Relaxed structures from a DFT study of an As vacancy near the interface of pseudomorphic In0.5Al0.5As on In0.5Ga0.5As(001)

They can include metastable forms and reference structures, such as a clean host or a free molecule. Learned potentials proposed many of the starting structures, and made any amorphous part.

A periodic cell (Al24As95Ga24In48, charge +2, net moment 1 μB), relaxed in r2SCAN:
191
Lattice="11.8138 0 0 0 11.8138 0 0 0 35.1779" pbc="T T T"
As 4.294 1.463 0.7
As 10.201 1.463 0.702
As 1.586 4.426 0.702
As 7.494 4.426 0.702
As 4.294 7.37 0.702
As 10.201 7.37 0.701
As 1.587 10.333 0.702
As 7.493 10.333 0.702
Ga 2.946 2.95 2.17
Ga 8.852 2.95 2.171
In 5.901 5.904 2.174
In 11.808 5.906 2.176
Ga 2.945 8.858 2.172
Ga 8.853 8.857 2.171
In 5.901 11.812 2.175
In 11.808 11.811 2.174
As 1.58 1.487 3.638
As 7.486 1.488 3.641
As 4.299 4.435 3.638
As 10.204 4.436 3.638
As 1.578 7.396 3.643
As 7.487 7.393 3.638
As 4.297 10.344 3.639
As 10.206 10.342 3.639
Ga 2.944 0.016 5.108
Ga 8.852 0.013 5.107
In 5.9 2.969 5.119
In 11.807 2.967 5.113
Ga 2.945 5.92 5.107
Ga 8.85 5.92 5.108
In 5.899 8.874 5.112
In 11.806 8.879 5.122
As 4.295 1.5 6.578
As 10.205 1.499 6.574
As 1.578 4.457 6.574
As 7.485 4.459 6.581
As 4.299 7.405 6.574
As 10.201 7.405 6.577
As 1.578 10.374 6.584
As 7.485 10.362 6.574
In 5.898 0.028 8.049
Ga 2.941 2.986 8.047
Ga 8.854 2.983 8.045
Ga 2.946 8.893 8.041
Ga 8.845 8.888 8.047
In 11.804 0.043 8.065
In 5.899 5.942 8.059
In 11.804 5.934 8.05
As 1.572 1.54 9.53
As 7.488 1.514 9.507
As 4.292 4.47 9.516
As 10.207 4.465 9.516
As 1.578 7.429 9.503
As 7.484 7.428 9.527
As 4.303 10.37 9.514
As 10.202 10.37 9.51
Ga 2.939 0.043 10.967
Ga 8.851 0.043 10.976
In 5.904 2.999 10.974
In 11.809 3.029 11.022
Ga 8.856 5.95 10.985
Ga 2.94 5.966 10.974
In 5.895 8.906 11.009
In 11.798 8.895 10.984
As 4.296 1.525 12.428
As 10.211 1.515 12.444
As 7.488 4.481 12.441
As 1.582 10.381 12.434
As 1.556 4.569 12.482
As 4.284 7.431 12.466
As 10.215 7.424 12.462
As 7.514 10.375 12.463
Ga 2.954 3.061 13.845
In 5.913 0.06 13.887
Ga 8.856 3.005 13.894
In 5.9 5.957 13.916
Ga 2.888 8.888 13.921
Ga 8.884 8.897 13.948
In 11.772 11.809 13.903
In 0.001 6.06 14.036
As 1.54 1.591 15.28
As 7.489 1.534 15.354
As 4.287 4.487 15.369
As 10.219 4.465 15.372
As 7.492 7.425 15.384
As 4.319 10.337 15.364
As 10.263 10.337 15.442
As 1.532 7.605 15.565
Ga 3.226 0.361 16.48
Ga 8.868 0.05 16.786
In 5.923 3.03 16.821
Ga 2.892 5.945 16.823
Ga 8.885 5.958 16.831
In 11.772 2.98 16.873
In 5.939 8.907 16.887
In 0.121 9.251 17.254
As 10.257 1.404 18.304
As 4.345 1.484 18.297
As 1.593 4.436 18.298
As 7.552 4.434 18.297
As 4.328 7.356 18.282
As 10.261 7.428 18.287
As 7.567 10.348 18.297
In 0.096 11.412 19.41
Al 2.9 2.901 19.742
In 11.761 5.867 19.75
In 5.939 11.762 19.743
Al 8.879 2.893 19.751
In 5.913 5.833 19.794
Al 8.864 8.803 19.78
Al 3.17 8.519 20.056
As 1.541 1.264 21.026
As 7.496 1.45 21.215
As 4.28 4.345 21.212
As 10.208 4.361 21.221
As 7.495 7.339 21.231
As 4.313 10.3 21.214
As 10.243 10.295 21.174
As 1.533 7.281 21.304
In 0.003 2.789 22.591
Al 2.901 11.764 22.647
Al 8.876 11.767 22.641
In 5.893 2.9 22.711
Al 2.943 5.794 22.718
Al 8.852 5.846 22.683
In 5.913 8.791 22.735
In 11.768 8.847 22.734
As 4.276 1.397 24.122
As 10.207 1.406 24.132
As 1.565 4.299 24.109
As 7.52 10.309 24.133
As 7.497 4.389 24.151
As 4.286 7.305 24.152
As 10.197 7.311 24.155
As 1.596 10.301 24.154
Al 2.94 2.877 25.601
Al 8.857 2.9 25.595
In 11.809 5.817 25.601
In 5.901 5.853 25.642
Al 2.942 8.804 25.608
Al 8.85 8.806 25.606
In 5.894 11.76 25.614
In 11.802 11.766 25.635
As 1.59 1.433 27.088
As 7.497 1.437 27.065
As 4.285 4.361 27.069
As 10.2 4.365 27.076
As 1.586 7.324 27.058
As 7.498 7.351 27.083
As 4.296 10.274 27.074
As 10.198 10.276 27.077
Al 2.944 5.856 28.529
Al 8.854 5.862 28.533
In 11.807 8.803 28.547
Al 2.947 11.763 28.537
Al 8.848 11.77 28.531
In 5.899 2.906 28.552
In 11.806 2.91 28.563
In 5.898 8.818 28.564
As 4.294 1.427 30.009
As 10.196 1.427 30.009
As 1.592 4.402 30.013
As 7.498 4.4 30.007
As 4.289 7.331 30.007
As 10.2 7.334 30.011
As 1.59 10.298 30.005
As 7.499 10.311 30.013
Al 2.947 2.919 31.468
Al 8.852 2.92 31.468
In 5.9 5.873 31.485
In 11.808 5.875 31.489
Al 2.945 8.823 31.468
Al 8.854 8.828 31.469
In 5.901 11.782 31.49
In 11.807 11.776 31.481
As 1.589 1.456 32.942
As 7.497 1.459 32.947
As 4.293 4.398 32.945
As 10.199 4.397 32.945
As 1.59 7.365 32.948
As 7.496 7.365 32.944
As 4.292 10.303 32.944
As 10.2 10.305 32.945
In 5.901 2.936 34.42
In 11.808 2.934 34.418
Al 2.947 5.887 34.407
Al 8.853 5.888 34.406
In 5.901 8.842 34.42
In 11.808 8.842 34.42
Al 2.946 11.794 34.404
Al 8.854 11.795 34.406

A periodic cell (Al24As95Ga24In48, charge +3), relaxed in r2SCAN:
191
Lattice="11.8138 0 0 0 11.8138 0 0 0 35.1779" pbc="T T T"
As 4.302 1.468 0.691
As 10.209 1.469 0.694
As 1.592 4.424 0.696
As 7.5 4.425 0.695
As 4.302 7.375 0.694
As 10.209 7.375 0.693
As 1.593 10.332 0.695
As 7.5 10.332 0.696
In 0.004 -0.001 2.166
In 5.911 0 2.167
Ga 2.955 2.95 2.167
Ga 8.861 2.95 2.169
In 0.004 5.908 2.169
In 5.911 5.906 2.167
Ga 2.953 8.857 2.169
Ga 8.862 8.857 2.168
As 1.585 1.49 3.631
As 7.49 1.491 3.634
As 4.304 4.443 3.629
As 10.209 4.444 3.63
As 1.583 7.399 3.636
As 7.492 7.395 3.632
As 4.302 10.352 3.629
As 10.211 10.35 3.63
Ga 2.951 0.019 5.106
Ga 8.859 0.015 5.106
In 0.001 2.972 5.107
In 5.907 2.974 5.113
Ga 2.952 5.923 5.106
Ga 8.857 5.923 5.107
In 0 8.884 5.116
In 5.907 8.879 5.106
As 4.298 1.51 6.569
As 10.208 1.509 6.565
As 1.582 4.463 6.567
As 7.488 4.465 6.575
As 4.303 7.415 6.565
As 10.205 7.415 6.568
As 1.581 10.381 6.577
As 7.488 10.369 6.566
In 5.904 0.036 8.045
Ga 2.945 2.992 8.047
Ga 8.859 2.989 8.045
In 11.809 5.943 8.046
Ga 2.951 8.899 8.04
Ga 8.849 8.894 8.046
In 11.81 0.051 8.06
In 5.905 5.95 8.056
As 1.574 1.548 9.524
As 7.491 1.521 9.501
As 4.295 4.481 9.508
As 10.21 4.476 9.508
As 1.581 7.438 9.496
As 7.486 7.437 9.521
As 4.306 10.38 9.506
As 10.205 10.381 9.501
Ga 2.943 0.05 10.967
Ga 8.855 0.048 10.976
In -0.001 3.038 11.02
In 5.909 3.008 10.972
Ga 2.943 5.975 10.975
Ga 8.86 5.957 10.986
In 5.899 8.915 11.007
In 11.802 8.905 10.981
As 4.301 1.534 12.421
As 10.214 1.524 12.435
As 7.491 4.489 12.435
As 1.585 10.389 12.429
As 1.559 4.577 12.476
As 4.287 7.442 12.46
As 10.219 7.435 12.455
As 7.517 10.382 12.458
Ga 2.958 3.068 13.844
In 11.775 0.003 13.901
In 5.917 0.068 13.885
Ga 8.861 3.011 13.893
In 5.905 5.966 13.914
Ga 2.891 8.896 13.923
Ga 8.889 8.904 13.949
In 0.006 6.069 14.036
As 7.496 1.539 15.349
As 1.544 1.599 15.273
As 4.293 4.494 15.361
As 10.224 4.472 15.365
As 7.498 7.431 15.379
As 4.324 10.346 15.359
As 10.27 10.343 15.436
As 1.535 7.612 15.561
Ga 3.231 0.37 16.477
Ga 8.874 0.054 16.785
In 5.93 3.036 16.818
Ga 2.898 5.949 16.821
Ga 8.892 5.962 16.83
In 11.777 2.987 16.87
In 5.943 8.913 16.884
In 0.13 9.261 17.256
As 10.264 1.408 18.298
As 4.354 1.49 18.291
As 1.599 4.44 18.292
As 7.561 4.438 18.292
As 4.337 7.358 18.276
As 10.27 7.434 18.278
As 7.574 10.351 18.291
In 0.104 11.419 19.408
Al 2.908 2.904 19.739
Al 8.886 2.896 19.747
In 11.767 5.871 19.746
In 5.947 11.767 19.74
In 5.921 5.836 19.789
Al 8.872 8.805 19.776
Al 3.181 8.519 20.053
As 1.551 1.264 21.02
As 7.507 1.45 21.21
As 4.29 4.346 21.206
As 10.217 4.362 21.215
As 7.505 7.339 21.226
As 4.324 10.302 21.208
As 10.253 10.296 21.167
As 1.543 7.28 21.299
In 0.012 2.789 22.584
Al 2.911 11.763 22.642
Al 8.887 11.766 22.636
In 5.903 2.9 22.704
Al 2.953 5.793 22.713
Al 8.862 5.846 22.678
In 5.923 8.792 22.727
In 11.778 8.847 22.727
As 4.287 1.396 24.115
As 10.219 1.405 24.125
As 1.576 4.296 24.103
As 7.508 4.386 24.146
As 4.297 7.305 24.145
As 10.209 7.31 24.148
As 1.608 10.298 24.148
As 7.531 10.306 24.127
Al 2.951 2.874 25.596
Al 8.868 2.896 25.589
In 0.007 5.814 25.592
In 5.912 5.851 25.633
Al 2.954 8.8 25.602
Al 8.862 8.803 25.601
In 0 11.764 25.626
In 5.905 11.757 25.606
As 1.602 1.428 27.082
As 7.508 1.432 27.059
As 4.297 4.359 27.062
As 10.211 4.364 27.068
As 1.597 7.319 27.051
As 7.509 7.346 27.077
As 4.308 10.273 27.067
As 10.21 10.275 27.07
In 5.912 2.903 28.543
Al 2.956 5.852 28.524
Al 8.866 5.857 28.528
In 0.005 8.799 28.537
Al 2.959 11.758 28.532
Al 8.861 11.765 28.526
In 0.004 2.906 28.553
In 5.911 8.815 28.555
As 4.305 1.426 30.002
As 10.207 1.426 30.002
As 1.603 4.396 30.006
As 7.508 4.394 30
As 4.3 7.331 29.999
As 10.211 7.333 30.003
As 1.6 10.292 29.998
As 7.51 10.305 30.006
Al 2.959 2.915 31.464
Al 8.864 2.916 31.464
In 0.007 5.871 31.479
In 5.913 5.87 31.475
Al 2.957 8.819 31.464
Al 8.866 8.824 31.465
In 0.006 11.773 31.472
In 5.913 11.779 31.48
As 1.598 1.452 32.936
As 7.506 1.455 32.941
As 4.303 4.399 32.937
As 10.209 4.399 32.937
As 1.599 7.361 32.942
As 7.505 7.361 32.938
As 4.302 10.305 32.936
As 10.21 10.306 32.938
In 0.006 2.933 34.409
In 5.913 2.934 34.411
Al 2.958 5.884 34.404
Al 8.864 5.885 34.402
In 0.006 8.841 34.411
In 5.913 8.84 34.411
Al 2.957 11.791 34.401
Al 8.865 11.793 34.403

A periodic cell (Al24As95Ga24In48, charge +3), relaxed in HSE06:
191
Lattice="11.8138 0 0 0 11.8138 0 0 0 35.1779" pbc="T T T"
As 4.31 1.467 0.693
As 10.217 1.467 0.693
As 1.597 4.439 0.693
As 7.504 4.439 0.693
As 4.31 7.374 0.693
As 10.217 7.374 0.693
As 1.597 10.346 0.693
As 7.504 10.346 0.693
Ga 2.956 2.957 2.146
Ga 8.863 2.957 2.147
Ga 2.955 8.864 2.147
Ga 8.862 8.863 2.147
In 0.003 0.003 2.156
In 5.91 0.003 2.156
In 0.003 5.91 2.157
In 5.91 5.91 2.156
As 1.591 1.489 3.616
As 7.498 1.488 3.618
As 4.317 4.433 3.618
As 10.224 4.432 3.618
As 1.59 7.396 3.619
As 7.497 7.395 3.618
As 4.317 10.34 3.618
As 10.224 10.339 3.617
Ga 2.957 0.013 5.061
Ga 8.864 0.009 5.062
In 0.003 2.963 5.075
In 5.91 2.964 5.075
Ga 2.956 5.918 5.061
Ga 8.862 5.917 5.061
In 0 8.87 5.076
In 5.909 8.87 5.074
As 4.317 1.488 6.544
As 10.224 1.486 6.542
As 1.592 4.448 6.54
As 7.498 4.448 6.542
As 4.318 7.392 6.543
As 10.222 7.392 6.543
As 1.589 10.36 6.538
As 7.499 10.353 6.54
In 0.003 0.019 7.994
In 5.915 0.018 7.99
Ga 2.958 2.976 7.981
Ga 8.864 2.97 7.981
In 0 5.919 7.991
In 5.912 5.923 7.994
Ga 2.954 8.883 7.972
Ga 8.858 8.874 7.982
As 1.59 1.509 9.467
As 7.5 1.501 9.467
As 4.319 4.449 9.472
As 10.221 4.447 9.47
As 1.59 7.412 9.455
As 7.5 7.402 9.475
As 4.319 10.354 9.46
As 10.22 10.354 9.465
Ga 2.969 0.037 10.887
Ga 8.866 0.025 10.901
In 5.919 2.981 10.915
In 11.81 2.978 10.917
Ga 2.959 5.949 10.89
Ga 8.86 5.92 10.915
In 5.898 8.876 10.908
In 11.801 8.868 10.902
As 4.322 1.503 12.394
As 10.222 1.499 12.401
As 1.587 4.492 12.376
As 7.498 4.453 12.41
As 4.32 7.401 12.408
As 10.224 7.401 12.408
As 1.593 10.363 12.357
As 7.492 10.358 12.382
In 0.021 0.012 13.801
In 5.93 0.035 13.832
Ga 2.978 3.04 13.785
Ga 8.864 2.975 13.847
Ga 2.943 8.909 13.792
Ga 8.828 8.868 13.822
In 0 5.929 13.861
In 5.913 5.93 13.861
As 7.499 1.502 15.34
As 1.562 1.578 15.255
As 10.224 4.446 15.343
As 4.321 4.452 15.342
As 4.333 10.323 15.332
As 10.197 10.402 15.297
As 1.646 7.427 15.359
As 7.493 7.408 15.351
Ga 3.274 0.373 16.438
In 11.498 8.58 16.54
Ga 8.823 0.009 16.799
In 0.011 3.005 16.815
In 5.92 2.983 16.801
Ga 2.949 5.881 16.821
Ga 8.827 5.889 16.795
In 5.941 8.888 16.84
As 10.192 1.516 18.241
As 4.335 1.474 18.314
As 1.599 4.437 18.299
As 7.489 4.434 18.298
As 4.333 7.371 18.275
As 7.524 10.346 18.299
As 10.187 7.327 18.356
Al 2.953 2.971 19.743
Al 8.833 2.965 19.769
In 0.002 5.848 19.796
In 5.92 5.876 19.807
Al 8.826 8.848 19.765
In 5.944 11.792 19.775
In 11.491 0.281 20.085
Al 3.293 8.461 20.159
As 1.651 1.459 21.229
As 7.506 1.473 21.239
As 4.311 4.386 21.243
As 10.213 4.388 21.247
As 7.505 7.379 21.246
As 1.55 7.304 21.33
As 10.189 10.243 21.292
As 4.328 10.336 21.252
Al 8.861 5.885 22.713
Al 8.829 11.796 22.737
In 0 2.936 22.762
In 5.913 2.93 22.752
Al 2.966 5.826 22.764
In 0.014 8.847 22.83
In 5.932 8.826 22.785
Al 2.945 11.771 22.759
As 4.31 1.438 24.175
As 10.213 1.433 24.174
As 1.597 4.393 24.21
As 7.508 4.427 24.173
As 4.307 7.337 24.183
As 10.206 7.336 24.19
As 1.605 10.337 24.223
As 7.501 10.335 24.204
Al 8.859 2.937 25.639
Al 2.96 2.911 25.664
In 5.915 5.88 25.689
In 11.809 5.88 25.697
Al 2.966 8.826 25.664
Al 8.862 8.835 25.659
In 5.897 11.799 25.701
In 11.802 11.805 25.708
As 1.6 1.469 27.124
As 7.51 1.478 27.104
As 4.309 4.392 27.107
As 10.208 4.389 27.111
As 1.601 7.373 27.111
As 7.506 7.378 27.112
As 4.307 10.297 27.118
As 10.21 10.299 27.115
In 0 2.939 28.612
In 5.912 2.938 28.606
Al 2.958 5.885 28.57
Al 8.862 5.888 28.571
In 0.004 8.841 28.608
In 5.912 8.841 28.612
Al 2.954 11.791 28.578
Al 8.858 11.8 28.57
As 4.308 1.449 30.031
As 10.211 1.448 30.033
As 1.602 4.431 30.034
As 7.508 4.431 30.034
As 4.305 7.353 30.032
As 10.213 7.354 30.031
As 1.599 10.334 30.037
As 7.508 10.34 30.033
Al 2.956 2.942 31.487
Al 8.862 2.943 31.489
In 0.002 5.897 31.518
In 5.909 5.896 31.519
Al 2.956 8.847 31.49
Al 8.863 8.85 31.487
In 0 11.803 31.519
In 5.909 11.804 31.519
As 1.601 1.48 32.952
As 7.508 1.481 32.953
As 4.306 4.411 32.953
As 10.213 4.412 32.953
As 1.601 7.387 32.955
As 7.508 7.388 32.952
As 4.306 10.318 32.953
As 10.213 10.318 32.954
In 0.003 2.95 34.426
In 5.909 2.95 34.426
Al 2.956 5.903 34.405
Al 8.863 5.903 34.404
In 0.002 8.857 34.427
In 5.91 8.857 34.426
Al 2.956 11.81 34.404
Al 8.862 11.81 34.405

A periodic cell (Al24As95Ga24In48, charge +1), relaxed in HSE06:
191
Lattice="11.8138 0 0 0 11.8138 0 0 0 35.1779" pbc="T T T"
As 4.303 1.464 0.692
As 10.21 1.465 0.693
As 1.588 4.437 0.693
As 7.496 4.437 0.693
As 4.303 7.372 0.694
As 10.21 7.371 0.693
As 1.589 10.344 0.692
As 7.496 10.344 0.693
In 5.904 0.005 2.167
In 11.811 0.004 2.167
Ga 2.95 2.958 2.156
Ga 8.857 2.958 2.157
In 5.904 5.911 2.167
In 11.811 5.913 2.168
Ga 2.949 8.866 2.158
Ga 8.857 8.865 2.156
As 1.583 1.494 3.631
As 7.489 1.494 3.634
As 4.311 4.436 3.632
As 10.217 4.437 3.632
As 1.582 7.403 3.636
As 7.49 7.4 3.631
As 4.31 10.344 3.633
As 10.218 10.343 3.633
Ga 2.95 0.021 5.09
Ga 8.858 0.018 5.09
In 5.905 2.974 5.108
In 11.812 2.972 5.103
Ga 2.952 5.926 5.09
Ga 8.857 5.926 5.091
In 5.905 8.878 5.102
In 11.812 8.883 5.112
As 4.309 1.497 6.573
As 10.218 1.497 6.569
As 1.584 4.46 6.567
As 7.491 4.463 6.574
As 4.313 7.403 6.57
As 10.215 7.403 6.572
As 1.584 10.377 6.577
As 7.491 10.366 6.567
In 5.906 0.03 8.036
Ga 2.95 2.989 8.028
Ga 8.862 2.986 8.027
In 5.907 5.943 8.046
In 11.811 5.936 8.038
Ga 2.954 8.896 8.023
Ga 8.854 8.891 8.029
In 11.812 0.044 8.051
As 1.579 1.541 9.523
As 7.495 1.515 9.501
As 4.307 4.468 9.511
As 10.221 4.464 9.512
As 1.584 7.431 9.497
As 7.49 7.429 9.521
As 4.318 10.368 9.51
As 10.218 10.368 9.506
Ga 2.949 0.044 10.951
Ga 8.861 0.044 10.959
In 0.004 3.028 11.007
In 5.913 2.999 10.962
Ga 2.95 5.967 10.958
Ga 8.865 5.951 10.97
In 5.904 8.906 10.995
In 11.807 8.894 10.971
As 4.31 1.525 12.426
As 10.225 1.516 12.44
As 7.493 4.481 12.437
As 1.588 10.381 12.429
As 1.563 4.569 12.476
As 4.299 7.43 12.463
As 10.229 7.424 12.46
As 7.52 10.376 12.457
Ga 2.963 3.063 13.836
In 5.923 0.059 13.876
Ga 8.866 3.007 13.884
In 5.908 5.956 13.906
Ga 2.897 8.889 13.91
Ga 8.892 8.899 13.935
In 11.782 11.81 13.892
In 0.011 6.059 14.024
As 1.544 1.592 15.278
As 7.492 1.536 15.352
As 4.3 4.489 15.37
As 10.233 4.467 15.373
As 7.497 7.425 15.381
As 4.335 10.338 15.361
As 10.274 10.344 15.439
As 1.536 7.606 15.563
Ga 3.238 0.365 16.477
Ga 8.876 0.055 16.782
In 5.932 3.032 16.818
Ga 2.9 5.948 16.819
Ga 8.892 5.959 16.827
In 11.781 2.982 16.869
In 5.949 8.909 16.881
In 0.115 9.243 17.24
As 10.269 1.408 18.306
As 4.358 1.492 18.301
As 1.597 4.436 18.3
As 7.556 4.435 18.299
As 4.34 7.362 18.284
As 10.267 7.43 18.294
As 7.572 10.348 18.299
In 0.098 11.409 19.405
Al 2.906 2.903 19.744
In 11.769 5.868 19.748
In 5.947 11.766 19.74
Al 8.886 2.896 19.751
In 5.92 5.836 19.791
Al 8.87 8.808 19.783
Al 3.184 8.519 20.064
As 1.542 1.263 21.023
As 7.5 1.453 21.216
As 4.288 4.351 21.212
As 10.217 4.365 21.222
As 7.497 7.341 21.232
As 4.323 10.309 21.218
As 10.25 10.3 21.176
As 1.536 7.283 21.306
In 0.009 2.792 22.588
Al 2.905 11.771 22.648
Al 8.881 11.772 22.643
In 5.899 2.905 22.708
Al 2.95 5.799 22.72
Al 8.858 5.851 22.683
In 5.919 8.797 22.733
In 11.773 8.852 22.733
As 4.284 1.404 24.121
As 10.215 1.413 24.131
As 1.566 4.304 24.107
As 7.498 4.394 24.15
As 7.521 10.314 24.132
As 4.293 7.313 24.152
As 10.205 7.317 24.154
As 1.598 10.307 24.153
Al 2.945 2.885 25.6
Al 8.861 2.907 25.594
In 0 5.823 25.601
In 5.905 5.86 25.642
Al 2.946 8.811 25.608
Al 8.855 8.814 25.606
In 5.898 11.766 25.615
In 11.807 11.773 25.635
As 1.591 1.442 27.085
As 7.497 1.445 27.061
As 4.292 4.368 27.067
As 10.206 4.372 27.073
As 1.586 7.332 27.055
As 7.499 7.359 27.08
As 4.303 10.282 27.072
As 10.206 10.283 27.075
Al 2.947 5.865 28.527
Al 8.858 5.87 28.531
In 11.81 8.811 28.548
Al 2.951 11.772 28.535
Al 8.852 11.779 28.529
In 5.903 2.914 28.553
In 11.809 2.918 28.564
In 5.902 8.826 28.565
As 4.3 1.434 30.005
As 10.202 1.434 30.005
As 1.592 4.412 30.008
As 7.498 4.41 30.002
As 4.295 7.339 30.003
As 10.206 7.341 30.006
As 1.591 10.308 30
As 7.499 10.321 30.008
Al 2.95 2.929 31.463
Al 8.855 2.93 31.463
In 5.903 5.882 31.485
In 11.811 5.884 31.49
Al 2.948 8.833 31.463
Al 8.857 8.837 31.463
In 5.903 11.791 31.49
In 11.81 11.786 31.482
As 1.591 1.467 32.935
As 7.499 1.471 32.94
As 4.299 4.403 32.939
As 10.205 4.403 32.938
As 1.592 7.376 32.941
As 7.498 7.376 32.937
As 4.298 10.309 32.938
As 10.206 10.31 32.939
In 5.904 2.945 34.417
In 11.811 2.943 34.415
Al 2.95 5.897 34.397
Al 8.857 5.897 34.396
In 5.904 8.851 34.416
In 11.811 8.851 34.417
Al 2.949 11.803 34.395
Al 8.857 11.804 34.397

A periodic cell (Al24As95Ga24In48, charge -2, net moment 1 μB), relaxed in HSE06:
191
Lattice="11.8138 0 0 0 11.8138 0 0 0 35.1779" pbc="T T T"
As 4.304 1.466 0.686
As 10.211 1.467 0.689
As 1.589 4.442 0.688
As 7.497 4.441 0.688
As 4.304 7.374 0.69
As 10.212 7.374 0.687
As 1.59 10.348 0.689
As 7.497 10.349 0.688
In 5.904 0.008 2.175
In 11.812 0.007 2.175
Ga 2.951 2.961 2.16
Ga 8.857 2.961 2.163
In 5.905 5.914 2.175
In 11.812 5.916 2.176
Ga 2.951 8.868 2.164
Ga 8.859 8.868 2.161
As 1.584 1.5 3.634
As 7.489 1.498 3.638
As 4.313 4.434 3.637
As 10.219 4.436 3.637
As 1.584 7.406 3.641
As 7.492 7.404 3.635
As 4.311 10.344 3.639
As 10.22 10.341 3.639
Ga 2.949 0.023 5.109
Ga 8.858 0.019 5.11
In -0.001 2.974 5.128
In 5.906 2.974 5.134
Ga 2.953 5.926 5.11
Ga 8.858 5.927 5.11
In 0.002 8.884 5.138
In 5.908 8.879 5.127
As 4.31 1.493 6.587
As 10.219 1.494 6.582
As 1.585 4.465 6.583
As 7.492 4.468 6.588
As 4.316 7.399 6.583
As 10.219 7.398 6.586
As 1.585 10.384 6.591
As 7.492 10.37 6.584
In 5.902 0.026 8.082
In 11.806 0.041 8.094
Ga 2.949 2.985 8.064
Ga 8.861 2.986 8.062
In 0.001 5.937 8.083
In 5.907 5.942 8.089
Ga 2.961 8.899 8.056
Ga 8.862 8.893 8.064
As 1.582 1.533 9.545
As 7.494 1.517 9.525
As 4.306 4.462 9.534
As 10.226 4.452 9.537
As 1.585 7.447 9.517
As 7.496 7.434 9.54
As 4.325 10.354 9.543
As 10.213 10.364 9.539
Ga 2.941 0.026 11.011
Ga 8.842 0.037 11.025
In 5.901 2.983 11.016
Ga 2.948 5.977 11
Ga 8.874 5.956 11.012
In 0.012 8.915 11.035
In 0.005 3.01 11.064
In 5.934 8.913 11.066
As 4.306 1.5 12.459
As 10.236 1.481 12.478
As 7.494 4.479 12.451
As 1.572 4.562 12.487
As 4.308 7.436 12.487
As 10.224 7.445 12.481
As 1.586 10.393 12.5
As 7.506 10.4 12.541
Ga 2.93 3.012 13.889
Ga 8.857 2.98 13.908
In 5.918 5.959 13.948
In 5.823 0.011 14.021
In 11.777 0 14.04
In 0.012 6.058 14.03
Ga 2.958 8.919 14.005
Ga 8.956 8.961 14.031
As 7.51 1.49 15.367
As 1.592 1.57 15.353
As 4.335 4.431 15.357
As 10.202 4.493 15.353
As 7.5 7.457 15.391
As 1.573 7.548 15.548
As 4.177 10.433 15.536
As 10.428 10.222 15.617
In 5.939 2.973 16.848
In 11.789 3.012 16.805
Ga 2.965 5.913 16.799
Ga 8.882 5.974 16.844
Ga 8.922 11.797 16.788
In 5.872 8.919 16.853
Ga 2.626 0.073 17.129
In 0.548 9.016 17.649
As 4.334 1.527 18.287
As 10.249 1.47 18.259
As 1.598 4.446 18.297
As 7.556 4.438 18.286
As 4.364 7.314 18.281
As 10.276 7.423 18.285
As 7.522 10.353 18.296
In 0.349 11.636 19.132
Al 2.744 8.656 19.581
Al 8.869 2.897 19.728
Al 2.978 2.958 19.744
Al 8.918 8.873 19.745
In 5.855 11.781 19.724
In 5.951 5.871 19.768
In 11.755 5.862 19.765
As 1.581 1.353 21.04
As 4.168 10.224 21.047
As 10.371 10.42 21.03
As 7.497 1.421 21.192
As 4.327 4.412 21.233
As 10.189 4.355 21.228
As 7.527 7.392 21.207
As 1.569 7.276 21.27
In 0.006 2.81 22.571
In 5.825 8.835 22.577
In 11.775 8.867 22.589
Al 2.925 11.747 22.557
Al 8.921 11.741 22.565
In 5.914 2.898 22.658
Al 2.945 5.836 22.697
Al 8.851 5.878 22.654
As 7.494 10.294 24.045
As 4.285 1.397 24.081
As 10.206 1.411 24.109
As 1.574 4.318 24.102
As 7.5 4.399 24.131
As 4.297 7.348 24.132
As 10.219 7.357 24.107
As 1.592 10.302 24.098
In 0 5.852 25.543
Al 8.835 8.825 25.536
In 5.917 11.764 25.538
Al 2.947 2.878 25.558
Al 8.866 2.912 25.559
In 5.901 5.877 25.586
Al 2.94 8.835 25.564
In 0 11.767 25.568
As 7.497 1.445 27.035
As 4.292 4.378 27.038
As 10.211 4.393 27.044
As 1.588 7.346 27.035
As 4.309 10.304 27.043
As 10.194 10.293 27.035
As 1.591 1.435 27.059
As 7.502 7.364 27.052
In 5.902 2.921 28.507
In 11.812 2.926 28.514
Al 2.946 5.873 28.494
Al 8.858 5.879 28.499
In 5.9 8.835 28.516
In 11.799 8.822 28.5
Al 2.954 11.779 28.506
Al 8.854 11.783 28.494
As 4.302 1.446 29.989
As 10.205 1.444 29.982
As 1.593 4.414 29.988
As 7.498 4.412 29.981
As 4.298 7.348 29.982
As 10.206 7.351 29.989
As 1.587 10.31 29.978
As 7.499 10.323 29.987
Al 2.951 2.936 31.444
Al 8.856 2.935 31.44
Al 2.947 8.838 31.44
Al 8.856 8.844 31.444
In 5.904 5.888 31.457
In 11.811 5.889 31.462
In 5.905 11.797 31.463
In 11.811 11.793 31.453
As 1.591 1.471 32.924
As 7.5 1.474 32.927
As 4.301 4.411 32.927
As 10.206 4.409 32.926
As 1.593 7.38 32.928
As 7.498 7.38 32.926
As 4.298 10.315 32.924
As 10.208 10.318 32.926
In 5.905 2.949 34.407
In 11.811 2.947 34.407
Al 2.951 5.902 34.389
Al 8.857 5.901 34.387
In 5.903 8.855 34.407
In 11.811 8.856 34.407
Al 2.95 11.807 34.386
Al 8.858 11.809 34.388
